At the r²SCAN+rVV10 level, a surface O atom (bonded to Si, and to Si of the adsorbate; 0.4 Å below the adsorbate-free surface's top heavy atom) beside the adsorbed product of the step O-Si(SiCl3)Cl2* + H2O → O-Si(SiCl3)Cl(OH)* + HCl (earlier: Si2Cl6 binds at O-H and loses Cl as HCl; SiCl3 = trichlorosilyl) on amorphous SiO2 with 4.1 OH per nm² (coverage 0.69 per nm²) (remark: one small patch, and a learned potential made the glass; the surface is metastable, as it has a lower form; the product may have lower forms) shows a bonded O–Si distance of 1.61 Å and an O–Si(ads) bond length of 1.63 Å.